Simulation summary

- polar orthorhombic (Pca21) ZrO₂ with Sc on 12.5% of the cation sites and compensating vacancies on 3.12% of the O sites, clamped to the polar phase's (001) plane at +2% biaxial strain, in its own lowest orientation, one quasi-random Zr28Sc4O62 cell: HSE06 on r²SCAN+rVV10 geometries (remark: not checked against measurements) calculated band gap (counting any defect levels) 5.15 eV
- monoclinic O₂Zr, Ti–O complex (Ti(Zr)–Oᵢ), charge +1, spin 1/2, about C1 symmetry, nucleus: O with 3 Zr at 2.06 to 2.14 Å and 1 O at 2.27 Å, 2.27 Å from the atom with the most spin: PBEsol on HSE06 geometries isotropic ¹⁷O hyperfine coupling a -15.6 MHz, axial ¹⁷O hyperfine coupling b (A∥ = a + 2b) -23.8 MHz, quadrupole coupling eQVzz/h of ¹⁷O -1.56 MHz, net spin on the atom (in its Voronoi cell) 0.150 electrons
- the reaction Ir(CH2CHCH2)3* → Ir(CH2CHCH2)2(CH2CHCH)* + H* on Ir(111) precovered with 5.6 CO per nm², 1.61 nm² cell: optB88-vdW//rev-vdW-DF2 (remark: the same calculation in rev-vdW-DF2 missed its lab check on clean surfaces' barriers; the barrier may be too high, as the path starts above the reactants' lowest state) activation barrier from the adsorbed reactant 0.93 eV
- Ni(TMEDA)Cl₂* + Zn* → Ni(TMEDA)Cl* + ZnCl* on Ni(111), tmeda: tetramethylethylenediamine: optB88-vdW//rev-vdW-DF2 (remark: this method puts whole depositions too far uphill) reaction energy (each species adsorbed separately) -0.89 eV
- GaInO₄Zn (space group No. 10), Li–N complex (Li(Zn)–N(O)), with its cations ordered, on the O site with 2 Ga + 2 Zn neighbours at a mean 2.03 Å, net spin 0 μB at charge 0 and 1 μB at charge -1, in a metastable form at charge 0: HSE06 + one-dimensional multiphonon theory (remark: one charge is never the lowest (negative U); a lower electronic state was found; other routes probably dominate; near or past the s-wave limit, so it only shows fast capture; such values missed their lab check badly, and real capture can be far faster) direct multiphonon capture cross-section at 300 K (hole capture at charge -1) 8e-15 cm², direct multiphonon capture cross-section at 150 K (hole capture at charge -1) 9.1e-15 cm², direct multiphonon capture cross-section at 450 K (hole capture at charge -1) 7.7e-15 cm², direct multiphonon capture coefficient at 300 K (hole capture at charge -1) 6.5e-08 cm³/s, activation energy of the capture cross-section near 300 K (hole capture at charge -1) 0.00 eV
- (101) face of alpha-cristobalite SiO₂ carrying 4.9 hydroxyls per square nanometre as single silanols, C atom (in C10H10O3Y; bonded to H, 2 C and Y; C-C 1.40 Å, C-Y 2.64 Å) of the adsorbed product of the step O-Y(C5H5)2* + O3 → O-Y(C5H5)(C5H5O3)* (earlier: YCp3 binds at O-H and loses Cp as CpH), coverage 0.61 per nm²: HSE06 ΔSCF on r²SCAN+rVV10 geometries (remark: its lab check passed, but had no case like this; the product may have lower forms) core-level C 1s binding energy (from the vacuum level of the adsorbate-free surface, calibrated to one measured line) 290.51 eV
- bare TiC(100), ordered monolayer of the thiol C4H10S (R-SH → RS* + ½ H2, R = butyl), 4.29 molecules per nm², 2 per cell: optB88-vdW on rev-vdW-DF2 geometries (remark: this kind of calculation missed its lab check; such changes were mostly too negative; noisy by about 0.05 eV) change in work function on coating -1.99 eV
- homogeneous gas reaction in which RuCl₂(CO)₂ oxidatively adds H₂O to afford RuH(OH)Cl₂(CO)₂: PW6B95-D3(BJ)//ωB97X-D3(BJ) (remark: the same calculation in ωB97M-V missed its lab check on transition metals' reaction enthalpies) reaction enthalpy at 298 K 103.2 kJ/mol
- H-terminated Si(110) (one H per surface Si atom), etch step (*Si)(*SiH)2SiH + Cl2(g) → (*SiH)2SiHCl + *SiCl (Cl2 breaking the Si-Si back bond), 1.25 nm² cell: r²SCAN+rVV10 zero-point correction to the reaction energy (from the separated reactants to the product) 0.05 eV
- Cl-covered monoclinic HfO₂(1̄11) with 2.3 terminal (on-top) and 6.9 bridging Cl per nm², recoil ejection of HfCl from the surface, kick along the outward normal to the group HfCl as a whole with ligands that it shared with its neighbours, which has 6 Hf-O, 1 Hf-Cl and 1 Cl-Hf bonds to the surface and whose Hf lies 2.88 Å below the highest atom, 1.31 nm² cell at 0 K, one trajectory after a recoil of 15.58 eV: r²SCAN molecular dynamics (remark: may be off, as the trajectory didn't conserve energy well) gain in potential energy (at 15.01 fs) 1.64 eV, gain in potential energy (at 30.64 fs) 3.51 eV, gain in potential energy (at 47.69 fs) 4.93 eV, gain in potential energy (at 65.69 fs) 6.32 eV, gain in potential energy (at 86.69 fs) 6.64 eV, gain in potential energy (at 107.69 fs) 7.32 eV
- B3 AlP, Fe replacing Al, neutral, 5 unpaired electrons, 1e20 defects/cm³: r²SCAN + T-matrix and Boltzmann transport (remark: this method missed its lab check; leaves out scattering by the defect's spin or reorientation) mean phonon-defect scattering rate from the force-constant change alone (1 THz) 0.038 ns⁻¹, mean phonon-defect scattering rate from the force-constant change alone (1.5 THz) 0.20 ns⁻¹, mean phonon-defect scattering rate from the force-constant change alone (2 THz) 0.66 ns⁻¹, mean phonon-defect scattering rate from the force-constant change alone (3 THz) 3.7 ns⁻¹, mean phonon-defect scattering rate from the force-constant change alone (4 THz) 14 ns⁻¹, mean phonon-defect scattering rate from the force-constant change alone (6 THz) 33 ns⁻¹
- amorphous As2Se3, reaction Se-Se + H2O → Se-OH + H-Se of one molecule with one Se-Se bond, at one 2.36 Å bond picked as typical, with the attacked Se bonded to 1 Se and 1 As, and the leaving Se to 1 Se and 1 As at an angle of 108° to the bond: r²SCAN+rVV10 (remark: this method missed its lab check on reaction energies; a learned potential made the glass) free energy of reaction (each gas at 1 bar, 25 °C) 1.60 eV, free energy of reaction (each gas at 1 bar, 400 °C) 2.14 eV, free energy of reaction (each gas at 1 bar, 900 °C) 2.81 eV
- product complex of the gas-phase ligand exchange Ir(hfac)(CO)2 + AlCl3 → IrCl(CO)2 + Al(hfac)Cl2, singlet; hfac: hexafluoroacetylacetonate: r²SCAN-D4//ωB97X-D3(BJ) (remark: not checked against measurements) enthalpy at 298 K relative to the separated reactants -140.1 kJ/mol
- amorphous GeSe2, reaction Se-Se + CH3OH → Se-OCH3 + H-Se of one molecule with one Se-Se bond, at one 2.36 Å bond picked for a low transition state, with the attacked Se bonded to 1 Ge and 1 Se, and the leaving Se to 1 Se and 1 Ge at an angle of 101° to the bond: rev-vdW-DF2 on r²SCAN+rVV10 geometries (remark: barely checked against measurements; a learned potential made the glass; probably about 0.2 eV too low, to judge by coupled cluster on molecules; a higher saddle may lie on the way) transition-state energy (relative to the free gas and the empty glass) 1.24 eV, activation barrier (from the molecule's lowest state beside the bond) 1.57 eV
- w-AlN, Ge–Mg complex (Ge(Al)–Mg(Al)), charge +1, spin 1/2, about Cs symmetry, nucleus: Al with 4 N at 1.89 Å, 2.86 Å from the atom with the most spin: r²SCAN on HSE06 geometries quadrupole coupling eQVzz/h of ²⁷Al 1.24 MHz, net spin on the atom (in its Voronoi cell) -0.004 electrons
- reaction [MoO₂(C₆H₅O₂)₂] + C₆H₆O₂ ⇌ [MoO(C₆H₄O₂)(C₆H₅O₂)₂] + H₂O in aqueous solution, ligand, in any protonation state: catecholate: r²SCAN-D4/SMD//B3LYP-D4 with no outer waters (remark: not checked against measurements, and ωB97M-V/SMD's mean absolute error on binding constants is 9.3 log units) log10 of the equilibrium constant at 25 °C 2.5